Simulation summary

According to rev-vdW-DF2, SiHF adsorbed on Si-terminated tetragonal MoSi2(112) has a shortest bond from adsorbate Si to surface Si of 2.29 Å, a shortest bond from adsorbate Si to surface Mo of 2.55 Å, a F-Si bond length within the adsorbate of 1.63 Å and a Si-H bond length within the adsorbate of 1.50 Å.